formula	space group	case	theory	remark	result	measured
Al1 Mo1 Rh2	I4/mmm	-	MACE-MPA-0 (machine-learned potential)	-	GH 71.71 GPa; modulus of elasticity (Hill average) 193.4 GPa; c11 271.0 GPa; c12 188.0 GPa; c13 175.2 GPa; c33 296.9 GPa	-
Mg3BN3	P4/mmm	-2% biaxial strain in the (001) plane	PET-MAD-S 1.6 (machine-learned potential)	-	directionally averaged lattice thermal conductivity κL at 300 K 21.73 W/(m·K); κph(300 K) perpendicular to the c axis 25.60 W/(m·K); κph ∥ c at 300 K 14.00 W/(m·K); average lattice thermal conductivity of the isotopically pure crystal at 300 K 22.68 W/(m·K)	-
K1 La1 Rb1 S3 Te1 Y1	Pm	-	DFT-r2SCAN	-	static relative permittivity 12.4	-
Ag1 Bi1 Mg1	P6₃mc	-	mBEEF	-	average DOS within approximately ±0.2 eV of the Fermi level 0.217 states/eV per atom	-
ordered Ba₀.₅Sr₀.₅Mg₂	F4̄3m	-	MACE-MPA-0 (machine-learned potential)	-	GH 13.73 GPa; modulus of elasticity (Hill average) 34.08 GPa; c11 40.24 GPa; c12 12.78 GPa; c44 13.73 GPa; ν_VRH 0.241	-
Mn1 O6 Ta2	C2/m	-	PBEsol+SOC	-	net magnetic moment μ 0.56 μB/atom	-
Mn1 O1 Zr3	Pm3̄m	-1% uniaxial strain along [110]	DFT-HSE06	-	V/N 17.6 Å³/atom	-
Br4 I2 K2 Te1	I4/m	+3% biaxial strain in the (001) plane	DFT-HSE06	-	calculated min. direct gap 2.744 eV	-
As1 Cs1 H2	Amm2	-	DFT-r2SCAN	-	static relative permittivity 9.0	-
ordered Ga₀.₃₇₅Al₀.₆₂₅	Cmmm	-	DFT-HSE06	doubtful: it relaxed to a cell whose proportions differ from the given one's by over 8%; without LO-TO splitting	highest phonon wavenumber at q = 0 (without LO–TO splitting) 283 1/cm	-
Pd3Al	P63/mmc	on the lattice of Ag3Al	DFT-HSE06	-	average DOS within approximately ±0.2 eV of the Fermi level 0.304 states/eV per atom	-
C4 Cr1 Nb3	Pm3̄m	-	HISS	-	average DOS within approximately ±0.4 eV of the Fermi level 0.214 states/eV per atom; spin polarization P close to the Fermi level -20.42 %; max. Γ phonon freq. (computed cell) 645.7 1/cm; maximum atom-resolved spin moment 2.551 μ_B	-
Mg1 S4 Te2 Zn5	Cm	-	DFT-HSE06	-	calculated energy band gap 1.95 eV	-
chalcopyrite LiInSe2	I-42d	-	RS-DDH	-	calculated min. direct gap 2.864 eV	LiInSe2 (orthorhombic, Pna21): band gap = 2.86 eV (direct)
Al1 In2 Sb3	Cm	-	HSE12s	-	calculated energy band gap 0.00 eV	-
K3NbO4	I4/mmm	-	TASK	-	calculated energy band gap 1.42 eV	-
Al1 Cu2 Sn3	Fmm2	-2.4% uniaxial strain along [010]	MACE-MPA-0 (machine-learned potential)	-	V/N 19.8 Å³/atom	-
Ac1 H1 Li1 Sb1	P3m1	-	M05	-	calculated energy band gap 2.05 eV	-
LaPt	Cmcm	-	OFR2	-	average DOS within approximately ±0.2 eV of the Fermi level 0.725 states/eV per atom; mean carrier speed at the Fermi energy 5.399 10⁵ m/s	-
In2SnGeAs2	P1	-	MACE-MPA-0 (machine-learned potential)	-	K0 34 GPa	-
Cu1 Mg2 Sc2	I4/mmm	-	HSE03	-	V/N 21.0 Å³/atom	-
Ag2 Ba1 S2	I4₁/amd	-	DFT-PBEsol	-	calculated energy band gap 1.93 eV	-
Cs2K3ClI4	Immm	-	DFT-PBEsol	-	transverse acoustic velocity vT in polycrystalline form 1.287 km s⁻¹; Debye temperature from elastic wave velocities 119.5 K	-
BeMg3S4	I-42m	-	MS-B86bl	-	V/N 20.8 Å³/atom	-
Cr1 Mo1 Ru1 Zr1	P4mm	-	WC	-	V/N 15.3 Å³/atom	-
As1 Mg1 Tl1	P4/nmm	-	DFT-PBEsol	-	V/N 24.5 Å³/atom	-
L12 Pd₃Sn	-	+1.2% biaxial strain in the (001) plane	PET-OMat-S (machine-learned potential)	-	strain energy per atom 2.463 meV atom⁻¹; average in-plane stress (tensile positive) 1.926 GPa	-
Al2 As1 In2 N2 P1	Pmm2	-	DFT-HSE06	-	calculated energy band gap 0.00 eV	-
O4 Si1 Ti1	P6₃mc	-	G0W0+BSE	-	EB of the lowest-lying direct exciton 2.102 eV; spectral position of the lowest-energy bright exciton 5.809 eV; n(589 nm) with excitonic effects 1.603	-
Ca6 O2 Se3	C2/m	-	DFT-PBEsol	-	frequency of the lowest Γ-point optical mode (negative values denote imaginary frequencies) 72.04 1/cm	-
Ag1 O2 Sb1	Pnma	-	DFT-r2SCAN	-	directionally averaged hole effective mass (harmonic mean) 1.052 m_0; GH 11.82 GPa; modulus of elasticity (Hill average) 29.39 GPa; ν_VRH 0.243; longitudinal wave speed cL in a polycrystal 2.326 km s⁻¹	-
In3AsS3	Cm	+3% uniaxial strain along [001]	AM05	-	strain energy per atom 3.566 meV atom⁻¹; uniaxial tensile stress (negative in compression) 1.335 GPa	-